HSE run on MoPt2-type VPt2 (Immm), -2.25% biaxial strain in the (010) plane, other dimensions held finished: frequency of the lowest Γ-point optical mode (negative values denote imaginary frequencies) = 119.7 cm^-1
GGA-PBEsol run on Ta3Mn (Cmmm), on the lattice of W3Mn finished: frequency of the lowest Γ-point optical mode (negative values denote imaginary frequencies) = 93.74 cm^-1
r²SCAN run on RbCO3 (R-3c, No. 167), under biaxial strain of -3.6% in the (11-20) plane finished: frequency of the lowest Γ-point optical mode (negative values denote imaginary frequencies) = -33.84 cm^-1
GFN1-xTB (tight binding) run on Sn2Ge5C (Cmm2) finished: frequency of the lowest Γ-point optical mode (negative values denote imaginary frequencies) = 16.77 cm^-1